Calculated properties

Crystal & Symmetry & System & Method & Remark & Result \\
\hline
ordered Hf$_{0.4}$Zr$_{0.6}$Se$_{2}$ & C2/m, no. 12 & - & r2SCAN+D3(BJ) & - & calculated minimum direct energy gap 0.770 eV \\
Au$_{3}$Ag$_{4}$ & - & (001) thin film, roughly 12 angstroms thick & r2SCAN & - & calculated electronic band gap 0.00 eV \\
Pt$_{2}$Pd$_{3}$Zn$_{2}$ (100) surface & C2/m, no. 12 & 13.1 Å slab & mBEEF & - & electronic DOS in a window of about ±0.2 eV centered on the Fermi energy 0.769 states/eV per atom \\
MnAuO$_{3}$ & P2$_{1}$/m, no. 11 & neutral H interstitial defect ($\mathrm{H_{i}}$), 30-atom host supercell & r2SCAN+rVV10 & not the ground state & net spin magnetization integrated over the cell 25 μ_B; largest atomic spin magnetic moment 3.683 μ_B \\
SrZnAsF & - & (100) thin film, ≈8 Å thick, As → Bi substitution at the outermost As sites & HSE06 & - & calculated electronic band gap 0.71 eV \\
ZrAl$_{8}$B$_{18}$ & R-3m, no. 166 & distant dopant pair & r2SCAN & - & electronic DOS in a window of about ±0.4 eV centered on the Fermi energy 0.121 states/eV per atom \\
Sc$_{18}$Ni$_{6}$PtAu$_{11}$ & P31m, no. 157 & - & PBEsol & - & electronic DOS in a window of about ±0.4 eV centered on the Fermi energy 0.765 states/eV per atom \\
TaNb$_{5}$ & F-43m, no. 216 & - & HSE06 & - & incompressibility 192 GPa \\
Ag$_{2}$BiSbSe$_{4}$ & Imma, no. 74 & - & PBEsol & - & incompressibility 69 GPa \\
MnAl6Si2 & P-62m & (10-10) surface, 5.9 Å film & optB86b-vdW & doubtful: it includes the strain energy of another functional's geometry & surface energy 1.14 J m⁻² \\
Sc$_{3}$Rh$_{2}$PdGa$_{3}$ & P31m, no. 157 & neutral Pd on the Sc site ($\mathrm{Pd_{Sc}}$), 27-atom host supercell, chemical potentials taken from the elemental phases & optB88-vdW & doubtful: it includes the strain energy of another functional's geometry & ΔE$_{f}$ 1.23 eV \\
CaMnAsH & P4/nmm, no. 129 & neutral H vacancy ($\mathrm{V_{H}}$), 32-atom host supercell & PBEsol+DMFT & - & largest long-lived d-shell local moment in the paramagnetic state 3.778 μ_B; max. instantaneous d moment 3.890 μ_B \\
HfRh$_{6}$Sb & P4/mmm, no. 123 & Ag at the Rh position ($\mathrm{Ag_{Rh}}$) (site 2 of 2), 1 of 24 replaced & r2SCAN & - & lattice constant a 5.543 Å; c lattice constant 3.953 Å; avg. dopant–NN distance (12 neighbors) 2.819 Å; relative variation of the volume per atom 0.741 % \\
V$_{3}$RuCN & C2, no. 5 & - & PBEsol & - & volume per atom 10.5 Å^3/atom \\
NiAs-type MgTe & P6$_{3}$/mmc, no. 194 & Ge at the Te position ($\mathrm{Ge_{Te}}$), doped with 2.78% germanium & r2SCAN & doubtful & largest atomic spin magnetic moment 0.732 μ_B \\
ordered Ga$_{1.5}$Al$_{1.5}$N$_{2}$P & P-4m2, no. 115 & Se at the P position ($\mathrm{Se_{P}}$), 1 of 8 replaced & r2SCAN+D3(BJ)-ATM & - & energy of substitution 0.84 eV \\